DFT results

Calculations on YHf2N3 [#139] with the Boltzmann equation for a metal (r²SCAN, scaled by Ziman's formula, with PBEsol's spin-orbit correction) yield a ρph(77 K) from Ziman's formula (r2SCAN, with any SOC correction) of 2.35 μΩ-cm.
Calculations on rock-salt YSb [Fm-3m] with the Boltzmann equation for a metal (r²SCAN, scaled by Ziman's formula, with PBEsol's spin-orbit correction) yield a ρph(77 K) from Ziman's formula (r2SCAN, with any SOC correction) of 4.35 μΩ-cm.
Calculations on Sc3Sb2Te [Immm] with the Boltzmann equation for a metal (r²SCAN, scaled by Ziman's formula, with PBEsol's spin-orbit correction) yield a ρph(77 K) from Ziman's formula (r2SCAN, with any SOC correction) of 2.94 μΩ-cm.
With the Boltzmann equation for a metal (r²SCAN, scaled by Ziman's formula, with PBEsol's spin-orbit correction), we obtain for Hf4N3 [#166] (spin-orbit: if heavy) a ρph(77 K) from Ziman's formula (r2SCAN, with any SOC correction) of 4.31 μΩ-cm.
With the Boltzmann equation for a metal (r²SCAN, scaled by Ziman's formula, with PBEsol's spin-orbit correction), we obtain for Th3Cu2Ge4 [#12] a ρph(77 K) from Ziman's formula (r2SCAN, with any SOC correction) of 11.96 μΩ-cm.
With the Boltzmann equation for a metal (r²SCAN, scaled by Ziman's formula, with PBEsol's spin-orbit correction), we obtain for IrZn [#187] a ρph(77 K) from Ziman's formula (r2SCAN, with any SOC correction) of 1.84 μΩ-cm.
Calculations on La2PbSi2 [#65] with the Boltzmann equation for a metal (r²SCAN, scaled by Ziman's formula, with PBEsol's spin-orbit correction) yield a ρph(77 K) from Ziman's formula (r2SCAN, with any SOC correction) of 10.32 μΩ-cm.
With the Boltzmann equation for a metal (r²SCAN, scaled by Ziman's formula, with PBEsol's spin-orbit correction), we obtain for BiSc3Te2 [#166] (spin-orbit: if heavy) a ρph(77 K) from Ziman's formula (r2SCAN, with any SOC correction) of 5.50 μΩ-cm.
Calculations on TaV2C [#12] (spin-orbit: if heavy) with the Boltzmann equation for a metal (r²SCAN, scaled by Ziman's formula, with PBEsol's spin-orbit correction) yield a ρph(77 K) from Ziman's formula (r2SCAN, with any SOC correction) of 1.77 μΩ-cm.
Calculations on La3PbN [Pm-3m] with the Boltzmann equation for a metal (r²SCAN, scaled by Ziman's formula, with PBEsol's spin-orbit correction) yield a ρph(77 K) from Ziman's formula (r2SCAN, with any SOC correction) of 8.47 μΩ-cm.
With the Boltzmann equation for a metal (r²SCAN, scaled by Ziman's formula, with PBEsol's spin-orbit correction), we obtain for Hf5CuSb3 [#193] a ρph(77 K) from Ziman's formula (r2SCAN, with any SOC correction) of 10.25 μΩ-cm.
Calculations on CaIrSn2 [Cmcm] with the Boltzmann equation for a metal (r²SCAN, scaled by Ziman's formula, with PBEsol's spin-orbit correction) yield a ρph(77 K) from Ziman's formula (r2SCAN, with any SOC correction) of 4.96 μΩ-cm.
With the Boltzmann equation for a metal (r²SCAN, scaled by Ziman's formula, with PBEsol's spin-orbit correction), we obtain for ordered W0.5Mo0.5C [#25] a ρph(77 K) from Ziman's formula (r2SCAN, with any SOC correction) of 0.63 μΩ-cm.
Calculations on PdPtTe3 [#166] with the Boltzmann equation for a metal (r²SCAN, scaled by Ziman's formula, with PBEsol's spin-orbit correction) yield a ρph(77 K) from Ziman's formula (r2SCAN, with any SOC correction) of 7.16 μΩ-cm.
Calculations on TaB [Cmcm] with the Boltzmann equation for a metal (r²SCAN, scaled by Ziman's formula, with PBEsol's spin-orbit correction) yield a ρph(77 K) from Ziman's formula (r2SCAN, with any SOC correction) of 1.11 μΩ-cm.
With the Boltzmann equation for a metal (r²SCAN, scaled by Ziman's formula, with PBEsol's spin-orbit correction), we obtain for Ca4CdTl3 [#139] a ρph(77 K) from Ziman's formula (r2SCAN, with any SOC correction) of 8.10 μΩ-cm.
With the Boltzmann equation for a metal (r²SCAN, scaled by Ziman's formula, with PBEsol's spin-orbit correction), we obtain for CaHf3O [#63] a ρph(77 K) from Ziman's formula (r2SCAN, with any SOC correction) of 8.79 μΩ-cm.
With the Boltzmann equation for a metal (r²SCAN, scaled by Ziman's formula, with PBEsol's spin-orbit correction), we obtain for Cs3Au7 [#65] a ρph(77 K) from Ziman's formula (r2SCAN, with any SOC correction) of 18.65 μΩ-cm.
Calculations on AuGa [#62] with the Boltzmann equation for a metal (r²SCAN, scaled by Ziman's formula, with PBEsol's spin-orbit correction) yield a ρph(77 K) from Ziman's formula (r2SCAN, with any SOC correction) of 3.55 μΩ-cm.
Calculations on ordered ZrSn1.5Si0.5 [#51] with the Boltzmann equation for a metal (r²SCAN, scaled by Ziman's formula, with PBEsol's spin-orbit correction) yield a ρph(77 K) from Ziman's formula (r2SCAN, with any SOC correction) of 4.67 μΩ-cm.
With the Boltzmann equation for a metal (r²SCAN, scaled by Ziman's formula, with PBEsol's spin-orbit correction), we obtain for Zr3PbO [Cmcm] a ρph(77 K) from Ziman's formula (r2SCAN, with any SOC correction) of 25.41 μΩ-cm.
With the Boltzmann equation for a metal (r²SCAN, scaled by Ziman's formula, with PBEsol's spin-orbit correction), we obtain for BaHg2Sn2 [C2/m] a ρph(77 K) from Ziman's formula (r2SCAN, with any SOC correction) of 17.06 μΩ-cm.
With the Boltzmann equation for a metal (r²SCAN, scaled by Ziman's formula, with PBEsol's spin-orbit correction), we obtain for Y3HfN4 [C2/m] (spin-orbit: if heavy) a ρph(77 K) from Ziman's formula (r2SCAN, with any SOC correction) of 0.97 μΩ-cm.
Calculations on BiZr2O2 [#139] with the Boltzmann equation for a metal (r²SCAN, scaled by Ziman's formula, with PBEsol's spin-orbit correction) yield a ρph(77 K) from Ziman's formula (r2SCAN, with any SOC correction) of 6.84 μΩ-cm.